DFT results

- GaAl2Si2As3 (P63mc): TASK calculated min. direct gap minus E_g (TASK mGGA) 0.38 eV
- Ga3Ru4Nb (Im-3m, #229), spin-orbit: if heavy: r2SCAN r2SCAN electron-phonon resistivity at room temperature in the lowest-resistivity direction, including any SOC correction 10.63 uOhm cm, maximum-to-minimum directional resistivity ratio from r2SCAN with any spin-orbit coupling correction 1.00, r2SCAN Ziman electron-phonon resistivity at 77 K, SOC-corrected where applicable 1.51 uOhm cm, temperature coefficient of the phonon-limited resistivity at room temperature (r2SCAN, with any spin-orbit correction) 0.366 % per K, electron transport relaxation time τ_tr at room temperature (Drude model, r2SCAN, incl. any SOC correction) 20.7 fs, plasma frequency (r2SCAN, with any SOC correction) 4.72 eV
- CuCoO2 (P63/mmc): r2SCAN ρ_calc 6.56 g/cc, formation energy with respect to competing phases -57 meV atom⁻¹, E_coh 4.69 eV per atom
- spinel Ga2MgO4: HISS band gap calculated with HISS 6.21 eV, calculated difference between the lowest direct and fundamental band gaps (E_dir − E_g) in HISS 0.00 eV